Simulation summary

amorphous SiO2 with 4.1 Si-CH3 per nm², band of the umbrella of CH3 bonded to Si (6 modes per cell), 1.5 nm² per periodic cell / r2SCAN+rVV10 (remark: such values missed their lab check in r2SCAN+rVV10; one small patch, and a learned potential made the glass) / harmonic wavenumber of the band's lowest mode 1260 cm-1 / harmonic wavenumber of the band's highest mode 1287 cm-1 / harmonic wavenumber (as seen by a field normal to the surface) 1283 cm-1 / harmonic wavenumber (as seen by a field parallel to the surface) 1273 cm-1